Computed values

Compound & Method & Result \\
\hline
LaMg$_3$(110)/YF$_3$(010) & r²SCAN+rVV10 & shortest nearest-neighbor distance across the interface 2.08 Å; potential step due to the interface dipole 0.496 eV \\
Au(100)/PbBr$_2$(100), coincidence cell 3 & r²SCAN+rVV10 & shortest nearest-neighbor distance across the interface 2.71 Å; potential step due to the interface dipole -0.00945 eV \\
TiSi$_2$(010) [Cmcm]/InF$_3$(11$\bar{2}$0), coincidence cell 2 & r²SCAN+rVV10 & shortest nearest-neighbor distance across the interface 1.82 Å; potential step due to the interface dipole -2.55 eV \\
Pnma Nb2C(201) on Fm-3m Ar(111) & r²SCAN+rVV10 & shortest nearest-neighbor distance across the interface 2.87 Å; potential step due to the interface dipole 0.851 eV \\
Pt(111)/BaZrO$_3$(110), coincidence cell 3 & r²SCAN+rVV10 & shortest nearest-neighbor distance across the interface 2.00 Å; potential step due to the interface dipole 1.53 eV \\
AuSn$_4$(010)/MgO(100) & r²SCAN+rVV10 & shortest nearest-neighbor distance across the interface 2.77 Å; potential step due to the interface dipole 0.649 eV \\
Mo(110)/SrSnO$_3$(001) & r²SCAN+rVV10 & shortest nearest-neighbor distance across the interface 2.01 Å; potential step due to the interface dipole 0.798 eV \\
Im-3m Fe(110) on Fm-3m SrO(100) & r²SCAN+rVV10 & shortest nearest-neighbor distance across the interface 1.93 Å; potential step due to the interface dipole 3.26 eV \\
Au(100)/MgO(100) & r²SCAN+rVV10 & shortest nearest-neighbor distance across the interface 2.62 Å; potential step due to the interface dipole 1.70 eV \\
Fe(110)/MgF$_2$(100) & r²SCAN+rVV10 & shortest nearest-neighbor distance across the interface 2.11 Å; potential step due to the interface dipole 0.241 eV \\
Au(100)/BaWO$_4$(001) & r²SCAN+rVV10 & shortest nearest-neighbor distance across the interface 2.58 Å; potential step due to the interface dipole 0.848 eV \\
TiW(100) [bcc (100)]/trigonal SiO$_2$(01$\bar{1}$1) & r²SCAN+rVV10 & shortest nearest-neighbor distance across the interface 1.95 Å \\
Cu$_3$Al(100)/B(10$\bar{1}$1), coincidence cell 2 & r²SCAN+rVV10 & shortest nearest-neighbor distance across the interface 2.09 Å \\
P63/mmc Ti(10-10) on I4/mmm Ca4Bi2O(001) & r²SCAN+rVV10 & shortest nearest-neighbor distance across the interface 2.87 Å; potential step due to the interface dipole 0.890 eV \\
Pt(110)/SrIn$_2$O$_4$(001) & r²SCAN+rVV10 & shortest nearest-neighbor distance across the interface 2.01 Å; potential step due to the interface dipole 1.19 eV \\
Fm-3m Al(110) on Pna21 MgGeN2(010), fit 2 & r²SCAN+rVV10 & shortest nearest-neighbor distance across the interface 1.84 Å; potential step due to the interface dipole 0.294 eV \\
Ca(110)/SiGe(110) & r²SCAN+rVV10 & shortest nearest-neighbor distance across the interface 2.88 Å; potential step due to the interface dipole -1.76 eV \\
P6/mmm ThIr5(11-21) on F-43m BAs(110) & r²SCAN+rVV10 & shortest nearest-neighbor distance across the interface 1.92 Å; potential step due to the interface dipole -0.335 eV \\
FeAl$_6$(001)/AgCu$_2$PS$_4$(010) & r²SCAN+rVV10 & shortest nearest-neighbor distance across the interface 2.22 Å; potential step due to the interface dipole -1.31 eV \\
PdCoO$_2$(01$\bar{1}$2)/ZnO(10$\bar{1}$0) & r²SCAN+rVV10 & shortest nearest-neighbor distance across the interface 1.96 Å; potential step due to the interface dipole -0.0561 eV \\
FeCo(110)/Na$_2$Te(110) & r²SCAN+rVV10 & shortest nearest-neighbor distance across the interface 2.79 Å; potential step due to the interface dipole 2.27 eV \\
LaMg$_3$(100)/ScF$_3$(100) & r²SCAN+rVV10 & shortest nearest-neighbor distance across the interface 2.02 Å; potential step due to the interface dipole -0.988 eV \\
WN(0001)/CdF$_2$(111) & r²SCAN+rVV10 & shortest nearest-neighbor distance across the interface 2.00 Å; potential step due to the interface dipole 0.344 eV \\
Pnma Co2Si(001) on I-42d AgAlTe2(110) & r²SCAN+rVV10 & shortest nearest-neighbor distance across the interface 2.27 Å; potential step due to the interface dipole 0.327 eV \\
In(101)/Ba$_2$ZnN$_2$(110) & r²SCAN+rVV10 & shortest nearest-neighbor distance across the interface 2.40 Å; potential step due to the interface dipole 1.82 eV \\
Fm-3m Al(110) on R-3m SrNiF6(11-20) & r²SCAN+rVV10 & shortest nearest-neighbor distance across the interface 1.69 Å; potential step due to the interface dipole -3.48 eV \\
Tl(10$\bar{1}$0)/ZrSe$_3$(001) & r²SCAN+rVV10 & shortest nearest-neighbor distance across the interface 2.97 Å; potential step due to the interface dipole -1.45 eV \\
Cr(100)/LiH(100) & r²SCAN+rVV10 & shortest nearest-neighbor distance across the interface 1.89 Å; potential step due to the interface dipole 2.47 eV \\
Fm-3m TiN(100) on Fm-3m CsF(100) & r²SCAN+rVV10 & shortest nearest-neighbor distance across the interface 2.37 Å; potential step due to the interface dipole 3.03 eV \\
ScSb(100)/LiI(100) & r²SCAN+rVV10 & shortest nearest-neighbor distance across the interface 2.87 Å; potential step due to the interface dipole 0.841 eV \\
Pm-3m ScAl3(100) on I4/mmm SnF4(001) & r²SCAN+rVV10 & shortest nearest-neighbor distance across the interface 2.01 Å; potential step due to the interface dipole -3.28 eV \\
Tc(10$\bar{1}$0)/BeO(10$\bar{1}$0) & r²SCAN+rVV10 & shortest nearest-neighbor distance across the interface 2.13 Å; potential step due to the interface dipole 0.894 eV \\